Q: What does HSE06 hybrid DFT give for a CaCu₄Zn₂(101) slab [#139] (d_slab = 7.8 Å)?
A: The near-Fermi-level density of states (DOS, window half-width ≈ 0.2 eV) is 0.360 states/eV per atom.

Task: estimate the HSE12s result for an atomically thin sheet of Sb₃Se₄ [#166] (2-layer stack).
Answer: near-Fermi-level density of states (DOS, window half-width ≈ 0.2 eV) 0.361 states/eV per atom

Task: estimate the r2SCAN+D3(BJ)-ATM result for a Nb₅IrRh₄(110) slab [#123] (d_slab = 8.0 Å).
Answer: near-Fermi-level density of states (DOS, window half-width ≈ 0.2 eV) 0.969 states/eV per atom

Q: What does optB88-vdW give for the (110) surface of NbNi [P4/mmm] (7.6 Å film)?
A: The near-Fermi-level density of states (DOS, window half-width ≈ 0.2 eV) is 1.367 states/eV per atom.

Task: estimate the r2SCAN meta-GGA result for a TiRuRhAl(110) slab [#216] (d_slab = 6.4 Å).
Answer: near-Fermi-level density of states (DOS, window half-width ≈ 0.2 eV) 0.603 states/eV per atom

Q: What does HSE12s give for an Ir₄CoAl₅(110) slab [#123] (d_slab = 4.2 Å)?
A: The near-Fermi-level density of states (DOS, window half-width ≈ 0.2 eV) is 0.397 states/eV per atom, the spin polarization P close to the Fermi level is 10.45 % and the highest spin magnetic moment among all atomic sites is 1.839 μB.

Q: What does DFT (PBEsol) give for HoCuPb [#186] (remark: doubtful)?
A: The near-Fermi-level density of states (DOS, window half-width ≈ 0.2 eV) is 1.335 states/eV per atom.

Q: What does HSE06 hybrid DFT give for the (100) surface of SrCa2Cu9 [C2/m] (4.2 Å film) (remark: doubtful: the k-mesh, or the interpolation on it, may be too coarse)?
A: The near-Fermi-level density of states (DOS, window half-width ≈ 0.2 eV) is 0.248 states/eV per atom.

Task: estimate the r2SCAN meta-GGA result for a RhPdZnGa(110) slab [#99] (d_slab = 12.9 Å).
Answer: near-Fermi-level density of states (DOS, window half-width ≈ 0.2 eV) 0.284 states/eV per atom

Q: What does HSE06 hybrid DFT give for the (11-20) surface of SrMgNiGa [R3m] (8.5 Å film)?
A: The near-Fermi-level density of states (DOS, window half-width ≈ 0.2 eV) is 0.518 states/eV per atom.

Q: What does DFT-LDA give for the (110) surface of IrRhGe4 [I41/amd] (6.2 Å film)?
A: The near-Fermi-level density of states (DOS, window half-width ≈ 0.2 eV) is 0.503 states/eV per atom.

Q: What does vdW-DF give for a (100) surface slab of Ir₄Al (film thickness ~9 Å, {310}-oriented with respect to the parent cubic axes, Cu in place of the outermost Ir)?
A: The near-Fermi-level density of states (DOS, window half-width ≈ 0.2 eV) is 0.833 states/eV per atom.

Task: estimate the r2SCAN meta-GGA result for an AuSnBi₂(100) slab [#59] (d_slab = 3.9 Å) (remark: doubtful).
Answer: near-Fermi-level density of states (DOS, window half-width ≈ 0.2 eV) 0.474 states/eV per atom

Task: estimate the AM05 result for the (100) surface of Au2Zn3 [Fdd2] (4.6 Å film).
Answer: near-Fermi-level density of states (DOS, window half-width ≈ 0.2 eV) 0.363 states/eV per atom

Task: estimate the TM result for a PdAuIn₂(110) slab [#225] (d_slab = 9.4 Å) (remark: doubtful).
Answer: near-Fermi-level density of states (DOS, window half-width ≈ 0.2 eV) 0.398 states/eV per atom

Task: estimate the HSE06 hybrid DFT result for a CaSc₂Zn₉(100) slab [#12] (d_slab = 4.3 Å).
Answer: near-Fermi-level density of states (DOS, window half-width ≈ 0.2 eV) 0.640 states/eV per atom

Q: What does r2SCAN meta-GGA give for a BaAgSi(100) slab [#71] (d_slab = 8.9 Å) (remark: doubtful)?
A: The near-Fermi-level density of states (DOS, window half-width ≈ 0.2 eV) is 0.667 states/eV per atom.

Q: What does DFT-LDA give for the (0001) surface of Mg3YSc3 [P63/m] (5.2 Å film)?
A: The near-Fermi-level density of states (DOS, window half-width ≈ 0.2 eV) is 2.050 states/eV per atom.

Q: What does HSE06 hybrid DFT give for the (100) surface of TiTaCu [P4/nmm] (8.0 Å film)?
A: The near-Fermi-level density of states (DOS, window half-width ≈ 0.2 eV) is 0.657 states/eV per atom.

Task: estimate the HSE06 hybrid DFT result for an Y₃PtGa₃Sn₂(101̄0) slab [#189] (d_slab = 6.3 Å) (remark: doubtful).
Answer: near-Fermi-level density of states (DOS, window half-width ≈ 0.2 eV) 0.333 states/eV per atom

Q: What does r2SCAN+SOC give for an IrRh₃Cu₃(0001) slab [#176] (d_slab = 8.6 Å)?
A: The near-Fermi-level density of states (DOS, window half-width ≈ 0.2 eV) is 1.072 states/eV per atom.

Task: estimate the r2SCAN meta-GGA result for a (100) film of FePd2Cu (about 8 Å thick ({110} on the underlying tetragonal axes), with Ni for the outermost Cu).
Answer: near-Fermi-level density of states (DOS, window half-width ≈ 0.2 eV) 0.703 states/eV per atom, spin polarization P close to the Fermi level -60.43 % and highest spin magnetic moment among all atomic sites 3.562 μB

Q: What does HSE06 hybrid DFT give for the (110) surface of V3Cr [P4/mmm] (6.2 Å film)?
A: The near-Fermi-level density of states (DOS, window half-width ≈ 0.2 eV) is 0.984 states/eV per atom.

Task: estimate the DFT (PBEsol) result for Au₅Cu [#38].
Answer: near-Fermi-level density of states (DOS, window half-width ≈ 0.2 eV) 0.308 states/eV per atom

Q: What does DFT (PBEsol) give for a HfTiMoNi(110) slab [#216] (d_slab = 4.4 Å)?
A: The near-Fermi-level density of states (DOS, window half-width ≈ 0.2 eV) is 0.835 states/eV per atom.

Q: What does r2SCAN meta-GGA give for Ti₂C [#164]?
A: The near-Fermi-level density of states (DOS, window half-width ≈ 0.2 eV) is 0.709 states/eV per atom and the mean carrier speed at the Fermi energy is 2.688 10⁵ m/s.

Q: What does GAM give for a Ti₃NbRu₄(110) slab [#123] (d_slab = 10.8 Å)?
A: The near-Fermi-level density of states (DOS, window half-width ≈ 0.2 eV) is 0.709 states/eV per atom.

Q: What does r2SCAN meta-GGA give for a Ti₁₀Sn₇(101̄1) slab [#162] (d_slab = 8.7 Å)?
A: The near-Fermi-level density of states (DOS, window half-width ≈ 0.2 eV) is 1.004 states/eV per atom.

Task: estimate the DFT (PBEsol) result for a Ti₂NbCN₂(110) slab [#107] (d_slab = 10.7 Å).
Answer: near-Fermi-level density of states (DOS, window half-width ≈ 0.2 eV) 0.375 states/eV per atom

Task: estimate the DFT (PBEsol) result for an atomically thin sheet of IrCo₃Te₈ [#12] (2-layer stack).
Answer: near-Fermi-level density of states (DOS, window half-width ≈ 0.2 eV) 0.555 states/eV per atom

Q: What does HSE06 hybrid DFT give for the (001) surface of Y3Cu4Si2 [C2/m] (7.7 Å film)?
A: The near-Fermi-level density of states (DOS, window half-width ≈ 0.2 eV) is 0.369 states/eV per atom.

Q: What does rVV10 give for Li₂IrCl₆ [#148]?
A: The near-Fermi-level density of states (DOS, window half-width ≈ 0.2 eV) is 0.686 states/eV per atom, the spin polarization P close to the Fermi level is -60.07 %, the Hill shear modulus is 11.50 GPa, the VRH Young's modulus is 29.49 GPa, the elastic constant C11 is 51.17 GPa and the elastic constant C12 is 16.88 GPa.